Simulation summary

With HSE06, we obtain for a substitutional bismuth impurity at the polonium site (Bi_{Po}) in cubic YPo (Fm-3m) (doped with 25% bismuth) a density of states within about 0.4 eV of the Fermi energy of 0.495 states/eV per atom.
With HSE06, we obtain for Pb substituting for Ge (next to 5 Ni and 4 Pt) in PtNi3Ge2 (P4mm) (1 in 8) a density of states within about 0.4 eV of the Fermi energy of 0.209 states/eV per atom.
Calculations on a substitutional lithium impurity at the copper site (Li_{Cu}) in tetragonal Zr2CuTe4 (I4_1/amd) (1 out of 4) with HSE06 (remark: doubtful: this method may have relaxed the cell to another structure than the given one) yield a density of states within about 0.4 eV of the Fermi energy of 0.286 states/eV per atom.
With r2SCAN, we obtain for a substitutional indium impurity at the aluminum site (In_{Al}) in tetragonal Fe5Al (P4/mmm) (1 out of 4) (remark: doubtful: it relaxed to a cell whose proportions differ from the given one's by over 8%) a density of states within about 0.4 eV of the Fermi energy of 0.616 states/eV per atom, a DOS spin polarization near E_F of -49.81 %, a total magnetization of the cell of 51.64 μB and a max. atomic spin moment m_s of 2.888 μB.
With r2SCAN, we obtain for a substitutional silicon impurity at the nitrogen site (Si_{N}) (site 3 of 3) in triclinic Ga8N3P3Sb2 (P1) (1 out of 6) a density of states within about 0.4 eV of the Fermi energy of 0.103 states/eV per atom.
Calculations on a substitutional silicon impurity at the antimony site (Si_{Sb}) in tetragonal BaZn2Sb2 (I4/mmm) (1 out of 10) with PBEsol yield a density of states within about 0.4 eV of the Fermi energy of 0.225 states/eV per atom.
Calculations on a neutral silicon self-interstitial (Si_{i}) in tetragonal La2Ni3ZnSi4 (P-4m2) (simulation box of 30 atoms) with BEEF-vdW yield a density of states within about 0.4 eV of the Fermi energy of 0.367 states/eV per atom.
With r2SCAN, we obtain for a substitutional cadmium impurity at the aluminum site (Cd_{Al}) in rhombohedral BaCuZnAl (R3m) (1 out of 8) a density of states within about 0.4 eV of the Fermi energy of 0.518 states/eV per atom.
Calculations on a substitutional calcium impurity at the strontium site (Ca_{Sr}) in monoclinic Sr2WAgO6 (C2/m) (1 out of 6) with r2SCAN+D3(BJ)-ATM yield a density of states within about 0.4 eV of the Fermi energy of 0.222 states/eV per atom.
With HSE06, we obtain for tetragonal La3Cr2N6 (I4/mmm) a density of states within about 0.4 eV of the Fermi energy of 0.286 states/eV per atom and a DOS spin polarization near E_F of 91.77 %.
With AM05, we obtain for a substitutional ruthenium impurity at the iridium site (Ru_{Ir}) in tetragonal IrNi2Ge (P4/mmm) (1 out of 8) a density of states within about 0.4 eV of the Fermi energy of 0.951 states/eV per atom.
With LDA, we obtain for a neutral vacant bismuth site (Va_{Bi}) in rhombohedral BiAs3 (R-3m) (simulation box of 32 atoms) a density of states within about 0.4 eV of the Fermi energy of 0.302 states/eV per atom.